Compound	Symmetry	System	Functional	Remark	Result
wurtzite gallium nitride	P63mc	(N_i + B_Ga) complex, charge 0, Cs symmetry, local vibrational mode: the 9th highest of 10, in a phonon gap	DFT-r2SCAN	-	fraction of the mode's kinetic energy on one N atom 1.36 Å from the defect N atom 0.02
zinc blende gallium arsenide	F-43m	(Si_As + N_As) complex, charge -1, Cs symmetry, local vibrational mode: the 6th highest of 6, mainly a stretch of Ga-Si	DFT-r2SCAN	-	proportion of the vibrational mode's kinetic energy localised on the silicon of the defect 0.79; fraction of the mode's kinetic energy on a Ga atom 2.12 Å from the defect's N atom 0.12; mode KE fraction on one Ga at 2.37 Å from defect Si (higher of 2 values) 0.03; fraction of the mode's kinetic energy on a Ga atom 2.37 Å from the defect's Si atom (smaller fraction of 2 such atoms) 0.03; fraction of the mode's kinetic energy on a Ga atom 2.41 Å from the defect's Si atom 0.02; displacement angle θ relative to ⟨111⟩ (defect Si) 5 °
beta-silicon carbide	-	(B_Si + B_Si) complex, 3C polytype, charge -1, Cs symmetry, local vibrational mode: the 3rd highest of 4, mostly of atoms other than the defect's B and B, in a phonon gap	DFT-r2SCAN	-	fraction of the mode's kinetic energy on a C atom 1.66 Å from the defect's B atom (smaller fraction of 2 such atoms) 0.03
cubic cadmium telluride	-	(V_Cd + F_Te) complex, charge -1, Cs symmetry, local vibrational mode: the highest of 2, an asymmetric Cd-F-Cd stretch	DFT-r2SCAN	-	proportion of the vibrational mode's kinetic energy localised on the fluorine of the defect 0.94; mode KE fraction on one Cd at 2.21 Å from defect F (higher of 2 values) 0.03; fraction of the mode's kinetic energy on a Cd atom 2.21 Å from the defect's F atom (smaller fraction of 2 such atoms) 0.03; displacement angle θ relative to ⟨110⟩ (defect F) 1 °
cubic yttria	Ia-3	(Si_Y + Ge_Y) complex, charge -2, C1 symmetry, local vibrational mode: the highest of 3, mainly a stretch of O-Si	DFT-r2SCAN	-	mode kinetic energy fraction on O at 1.65 Å from the defect's Si 0.54; proportion of the vibrational mode's kinetic energy localised on the silicon of the defect 0.40; mode kinetic energy fraction on O at 1.70 Å from the defect's Si 0.02; displacement angle θ relative to ⟨100⟩ (defect Si) 11 °
ZrSiO4	I41/amd	interstitial H, charge +1, C1 symmetry, local vibrational mode: the 4th highest of 4, mostly of atoms other than the defect's H, in a phonon gap	DFT-r2SCAN	-	mode kinetic energy fraction on O at 1.00 Å from the defect's H 0.55; fraction of the mode's kinetic energy on a nearby Si atom 0.28; proportion of the vibrational mode's kinetic energy localised on the hydrogen of the defect 0.08
wurtzite beryllium oxide	-	(F_O + B_Be) complex, charge -2, C1 symmetry, local vibrational mode: the only one, mainly a stretch of O-B	DFT-r2SCAN	may lie within the host's longitudinal optical band	proportion of the vibrational mode's kinetic energy localised on the boron of the defect 0.23; mode kinetic energy fraction on O at 1.46 Å from the defect's B 0.16; fraction of the mode's kinetic energy on a nearby Be atom 0.09; angle between the c axis and the displacement of the defect B atom 39 °
fluorite calcium fluoride	-	(F_i + O_F) complex, charge -1, C3v symmetry, local vibrational mode: the 3rd highest of 3, mostly of atoms other than the defect's O and F	DFT-r2SCAN	may lie within the host's longitudinal optical band	squared mass-weighted eigenvector weight on an F at 2.47 Å from the defect's F, largest of the 3 F atoms at that distance 0.23; mode kinetic-energy share on an F at 2.47 Å from the defect F, the 2nd greatest among 3 such sites 0.21; squared mass-weighted eigenvector weight on an F at 2.57 Å from the defect's F, largest of the 3 F atoms at that distance 0.06; squared mass-weighted eigenvector weight on an F at 2.47 Å from the defect's F, 3rd largest of the 3 F atoms at that distance 0.05; mode kinetic-energy share on an F at 2.57 Å from the defect F, the 2nd greatest among 3 such sites 0.03; squared mass-weighted eigenvector weight on an F at 2.57 Å from the defect's F, 3rd largest of the 3 F atoms at that distance 0.03